We ran RPBE on rescaled rev-vdW-DF2 geometries on the Si-terminated tetragonal WSi$_{2}$(112) surface with one Si atom at 4.4 Å depth replaced by W (remark: the same calculation in rev-vdW-DF2 missed its lab check on pure metals) and found that its W-for-Si substitution energy vs. solid tungsten and silicon is 2.26 eV.
We ran PBE0-D3(BJ)//ωB97X-D3(BJ) on the electron-induced dipolar dissociation of gaseous InCl(NH$_{2}$)$_{2}$ into Cl⁻ and In(NH$_{2}$)$_{2}$⁺ (remark: not checked against measurements) and found that its thermodynamic threshold (T = 0 K) is 7.12 eV.
When a Cl atom (bonded to Si; Cl-Si 2.03 Å; one of 4 alike) of intact adsorbed Si2Cl6 on amorphous Al2O3 with 7.2 OH per nm² (coverage 0.90 per nm²) is calculated with r2SCAN ΔSCF on r2SCAN+rVV10 geometries (remark: its lab check passed, but had no case like this; one small patch, and a learned potential made the glass; the surface is metastable, as it has a lower form; a bond of the surface opens), the binding energy E$_{b}$ of the chlorine 2p3/2 level with respect to the vacuum level of the surface without adsorbates (calibrated to one measured line) is 204.80 eV.
We ran B2GP-PLYP-D3(BJ)//ωB97X-D3(BJ) on the gas-phase dissociative electron attachment e⁻ + Rh(hfac) → Rh⁻ + hfac (hfac: hexafluoroacetylacetonato) (remark: not checked against measurements; a ground state's spin is unsure; an atom's spin-orbit lowering may be too small) and found that its thermodynamic threshold (T = 0 K) is 2.91 eV.
When a Ta interstitial defect in 2H-molybdenum diselenide is calculated with r2SCAN+rVV10, the tantalum Bader net charge at a total defect charge of +3 is 1.64 e, the tantalum Bader net charge at a total defect charge of +2 is 1.42 e and the tantalum Bader net charge at a total defect charge of -1 is 1.31 e.
When the reaction MoCl5 → MoCl4* + Cl* at a full inhibitor layer of acetylacetone (enol) (bound by Hacac + OH* → C5H7O2* + H2O; 2.0 per nm²) on amorphous TiO$_{2}$ surface with an OH density of 4.1 nm⁻² (lateral cell area 1.46 nm², under 10 Pa of gas) is calculated with transition-state theory on r2SCAN+rVV10 (remark: not checked against measurements; from a constrained structure, not a true saddle; in the adsorbed product the ligand only bridges to the surface; one patch of a glass that a learned potential made; the product can fall back, so it assumes a further step that takes 1 s; the top may be a constrained point on the way into the layer; with estimated vibrations), the log10(r$_{net}$ / s⁻¹) per site at 250 °C, competing reactions neglected is -2.8, the log10(r$_{net}$ / s⁻¹) per site at 400 °C, competing reactions neglected is -5.3 and the log10(r$_{net}$ / s⁻¹) per site at 550 °C, competing reactions neglected is -6.9.
When the dissociation of adsorbed Ni(CO) into adsorbed Ni and adsorbed CO on the Si-terminated NiSi$_{2}$(111) surface is calculated with harmonic transition-state theory on RPBE//rev-vdW-DF2 (remark: no saddle was found on the path), the base-10 logarithm of the forward reaction rate constant in s⁻¹ at 200 °C is -1.4, the base-10 logarithm of the forward reaction rate constant in s⁻¹ at 300 °C is 1.2, the base-10 logarithm of the forward reaction rate constant in s⁻¹ at 400 °C is 3.1 and the log10 of the site-normalized backward rate constant in s⁻¹ at unit coverages, 300 °C is 12.3.
We ran r2SCAN-D4//PBE0-D3(BJ) on the gas-phase reaction HfF4 + H2S → HfF3(SH) + HF (remark: not checked against measurements; the saddle lies below the separated products; the barrier from the reactants' complex may be much higher) and found that its Δ‡H (one step, 298 K, from separated reactants) is 38.3 kJ/mol.
When the reaction cyclo[CH2CH2CHCHCH]* → CpH* + H* on Ru/Si-terminated CsCl-type RuSi(110) is calculated with harmonic transition-state theory on optB88-vdW//rev-vdW-DF2 (remark: the same calculation in rev-vdW-DF2 missed its lab check on barriers), the base-10 logarithm of the forward reaction rate constant in s⁻¹ at 200 °C is 8.0, the base-10 logarithm of the forward reaction rate constant in s⁻¹ at 300 °C is 9.0, the base-10 logarithm of the forward reaction rate constant in s⁻¹ at 400 °C is 9.7 and the log10 of the site-normalized backward rate constant in s⁻¹ at unit coverages, 300 °C is 8.5.
We ran HSE06 on r2SCAN geometries on an O atom (bonded to 3 Ga; 1.56 Å from the defect) at an O vacancy holding two H (charge +2; as one H on metal and a hydroxyl; the missing O was bonded to 4 Ga; nearest metals Ga at 1.8 Å, Ga at 2.1 Å, Ga at 2.2 Å, Ga at 2.4 Å and Ga at 3.3 Å) in Ga$_{2}$O$_{3}$ in the amorphous state (remark: such values missed their lab check; a learned potential made the glass) and found that its C_Q (e²qQ/h) of ¹⁷O is 4.51 MHz.
When one CH4 molecule in SiO$_{2}$ in the amorphous state (saddle-point configuration at one amorphous cell's Si9O9 ring bottleneck, nearest atom 2.59 Å from the center in the gas-free matrix, minimum penetrant–matrix distance H–O 2.31 Å) is calculated with r2SCAN+rVV10 (remark: a learned potential made the glass), the harmonic vibrational frequency of the guest's 13th highest mode with the glass atoms frozen is 220 cm⁻¹ and the harmonic vibrational frequency of the guest's 14th highest mode with the glass atoms frozen is 130 cm⁻¹.
We ran r2SCAN on a Zn atom (neighbours O at 1.94, 1.94 and 1.99 Å; nearest metal Zn at 2.63 Å; 1.73 Å from the defect) at an O vacancy (charge +1; the missing O was bonded to 3 Zn; nearest metals Zn at 1.7 Å, Zn at 1.8 Å, Zn at 2.1 Å, Zn at 2.9 Å and Zn at 3.2 Å) in amorphous indium zinc oxide with an atomic In:Zn ratio of 1:2 (remark: not checked against measurements; a learned potential made the glass; it may ionize in a larger cell; the isotropic part lacks core polarization; this form is never the stable one in HSE06) and found that its ⁶⁷Zn isotropic hyperfine parameter A$_{iso}$ is 230 MHz, its ⁶⁷Zn hyperfine principal value (smallest in magnitude) is 219 MHz, its zinc-67 principal hyperfine parameter A of intermediate magnitude is 221 MHz and its ⁶⁷Zn hyperfine coupling A$_{zz}$ (largest-magnitude principal value) is 250 MHz.